Calculated properties

Formula	Symmetry	Case	Functional	Remark	Result
VMo2TaS8	Pmm2	neutral Mo vacancy (site 2 of 2), 24-atom cell, from the pure elements	HSE06+D3(BJ)	doubtful: it includes the strain energy of another functional's geometry	formation energy 5.31 eV
Ca3Ag2	P4/mbm	(100) surface, 8.0 Å film	HSE12s+SOC	doubtful	mean density of states in a window of roughly ±0.2 eV centred on E_F 0.753 states/eV per atom
tetragonal Mg2TiSn	No. 123	substitutional Cd impurity at the Mg site (Cd_{Mg}), 1/16 substitution	HSE12	-	mean density of states in a window of roughly ±0.4 eV centred on E_F 0.363 states/eV per atom
trigonal W2MoTe6	No. 156	neutral Te monovacancy (V_{Te}) (site 1 of 6), 36-site supercell	r²SCAN+rVV10	-	average outward relaxation of the first-neighbor shell around the defect -0.180 Å; largest displacement of a host atom 0.217 Å
tetragonal YRu4P2(001) slab	No. 136	t_film = 7.5 Å	HSE12s	-	calculated band gap 0.00 eV
tetragonal CrFe2Rh	No. 139	-	PBEsol	doubtful	heat of formation 0.01 eV atom⁻¹
L12 YbIn3(111) slab	-	t_film = 13.2 Å	SevenNet-0 (machine-learned potential)	-	E_surf 0.47 J/m2
rhombohedral Ag2Cu3	No. 166	-	PET-OMat-S (machine-learned potential)	-	lowest zone-center optical phonon frequency (negative if imaginary) 46.54 cm^-1
rhombohedral Ca3Cu4	No. 148	substitutional Ag impurity at the Cu site (Ag_{Cu}) (site 1 of 3), 1/16 substitution	r2SCAN	-	ΔE_sub -0.34 eV
Ir4Co	-	thin film exposing the (0001) face, ≈11-Å-thick layer, film plane {111} in the underlying cubic frame	r2SCAN	-	mean density of states in a window of roughly ±0.2 eV centred on E_F 1.149 states/eV per atom; spin polarisation near the Fermi level -14.81 %; largest on-site spin moment 1.888 Bohr magnetons
MgRh3B	Amm2	-	r²SCAN+SOC	-	mean density of states in a window of roughly ±0.4 eV centred on E_F 0.627 states/eV per atom
monoclinic Sn2GeSi4C3	No. 8	-	PET-MAD-S 1.6 (machine-learned potential)	-	θ_D from the mean sound velocity 495.8 K